1. GaAl3Sb4 in P-43m, holes: PBEsol on HSE06 bands + SOC drift mobility μd at T = 300 K 580 cm²/Vs, 300 K thermoelectric weighted mobility (μW) 240 cm²/Vs, diffusion coefficient D at 300 K 15 cm²/s, carrier momentum relaxation time τm at T = 300 K 120 fs, percent of resistivity from LA and TA phonons (rounded to the nearest 5%) 30, conductivity effective mass m*c at T = 300 K 0.36 m₀
2. Al7BN8 in No. 8, holes: PBEsol on HSE06 bands drift mobility μd at T = 300 K 56 cm²/Vs, 300 K thermoelectric weighted mobility (μW) 140 cm²/Vs, diffusion coefficient D at 300 K 1.4 cm²/s, carrier momentum relaxation time τm at T = 300 K 38 fs, percent of resistivity from LA and TA phonons (rounded to the nearest 5%) 25, conductivity effective mass m*c at T = 300 K 1.2 m₀
3. wurtzite CdS in P63mc, electrons: PBEsol on HSE06 bands drift mobility μd at T = 300 K 420 cm²/Vs, 300 K thermoelectric weighted mobility (μW) 30 cm²/Vs, diffusion coefficient D at 300 K 11 cm²/s, carrier momentum relaxation time τm at T = 300 K 44 fs, percent of resistivity from LA and TA phonons (rounded to the nearest 5%) 5, conductivity effective mass m*c at T = 300 K 0.18 m₀
4. Ga2Te5 in I4/m, holes: PBEsol on HSE06 bands + SOC (remark: The mobility isn't shown to be converged with the carriers' mesh of wavevectors) drift mobility μa along a at T = 300 K 62 cm²/Vs, carrier drift mobility in the c direction at 300 K 16 cm²/Vs
5. MgZnSe2 in P-4m2, electrons: PBEsol on HSE06 bands drift mobility μa along a at T = 300 K 450 cm²/Vs, carrier drift mobility in the c direction at 300 K 440 cm²/Vs
6. GaAlSb2 in P-4m2, electrons: PBEsol on HSE06 bands + SOC drift mobility μa along a at T = 300 K 3600 cm²/Vs, carrier drift mobility in the c direction at 300 K 4100 cm²/Vs
7. ordered Sn0.25Ge0.75O2 in No. 71, n-type carriers: PBEsol on HSE06 bands drift mobility μd at T = 300 K 330 cm²/Vs, 300 K thermoelectric weighted mobility (μW) 43 cm²/Vs, diffusion coefficient D at 300 K 8.5 cm²/s, carrier momentum relaxation time τm at T = 300 K 49 fs, percent of resistivity from LA and TA phonons (rounded to the nearest 5%) 5, conductivity effective mass m*c at T = 300 K 0.26 m₀
8. ferroelectric lithium metatantalate in No. 161, n-type carriers: PBEsol on HSE06 bands + SOC drift mobility μa along a at T = 300 K 7.7 cm²/Vs, carrier drift mobility in the c direction at 300 K 18 cm²/Vs
9. chalcopyrite CuAlS2 in I-42d, electrons: PBEsol on HSE06 bands drift mobility μd at T = 300 K 360 cm²/Vs, 300 K thermoelectric weighted mobility (μW) 150 cm²/Vs, diffusion coefficient D at 300 K 9.3 cm²/s, carrier momentum relaxation time τm at T = 300 K 75 fs, percent of resistivity from LA and TA phonons (rounded to the nearest 5%) 5, conductivity effective mass m*c at T = 300 K 0.37 m₀
10. ordered In0.25Al0.75Sb in No. 215, holes: PBEsol on HSE06 bands + SOC drift mobility μd at T = 300 K 420 cm²/Vs, 300 K thermoelectric weighted mobility (μW) 210 cm²/Vs, diffusion coefficient D at 300 K 11 cm²/s, carrier momentum relaxation time τm at T = 300 K 96 fs, percent of resistivity from LA and TA phonons (rounded to the nearest 5%) 25, conductivity effective mass m*c at T = 300 K 0.40 m₀
11. WZ indium monophosphide, n-type carriers: PBEsol on HSE06 bands + SOC drift mobility μa along a at T = 300 K 4200 cm²/Vs, carrier drift mobility in the c direction at 300 K 4500 cm²/Vs
12. 3R-LaCuO2, n-type carriers: PBEsol on HSE06 bands (remark: Along at least one direction, the mobility isn't converged; The power factor isn't converged with the carriers' mesh of wavevectors) drift mobility μd at T = 300 K 33 cm²/Vs, 300 K thermoelectric weighted mobility (μW) 73 cm²/Vs, diffusion coefficient D at 300 K 0.85 cm²/s, carrier momentum relaxation time τm at T = 300 K 13 fs, conductivity effective mass m*c at T = 300 K 0.71 m₀, multivalley density of states effective mass (300 K) 1.7 m₀
13. tetragonal hafnium(IV) oxide, n-type carriers: PBEsol on HSE06 bands drift mobility μd at T = 300 K 21 cm²/Vs, 300 K thermoelectric weighted mobility (μW) 20 cm²/Vs, diffusion coefficient D at 300 K 0.54 cm²/s, carrier momentum relaxation time τm at T = 300 K 11 fs, percent of resistivity from LA and TA phonons (rounded to the nearest 5%) 5, conductivity effective mass m*c at T = 300 K 0.91 m₀
14. chalcopyrite copper aluminum selenide in No. 122, holes: PBEsol on HSE06 bands + SOC drift mobility μd at T = 300 K 110 cm²/Vs, 300 K thermoelectric weighted mobility (μW) 76 cm²/Vs, diffusion coefficient D at 300 K 2.8 cm²/s, carrier momentum relaxation time τm at T = 300 K 53 fs, percent of resistivity from LA and TA phonons (rounded to the nearest 5%) 0.00, conductivity effective mass m*c at T = 300 K 0.83 m₀
15. CdI2-type zirconium(IV) selenide, holes: PBEsol on HSE06 bands + SOC drift mobility μd at T = 300 K 79 cm²/Vs, 300 K thermoelectric weighted mobility (μW) 38 cm²/Vs, diffusion coefficient D at 300 K 2.0 cm²/s, carrier momentum relaxation time τm at T = 300 K 21 fs, percent of resistivity from LA and TA phonons (rounded to the nearest 5%) 5, conductivity effective mass m*c at T = 300 K 0.46 m₀
16. 3R-MoSe2 in R3m, holes: PBEsol on HSE06 bands (remark: The mobility isn't shown to be converged with the carriers' mesh of wavevectors) drift mobility μd at T = 300 K 180 cm²/Vs, 300 K thermoelectric weighted mobility (μW) 140 cm²/Vs, diffusion coefficient D at 300 K 4.7 cm²/s, carrier momentum relaxation time τm at T = 300 K 90 fs, conductivity effective mass m*c at T = 300 K 0.87 m₀, multivalley density of states effective mass (300 K) 0.86 m₀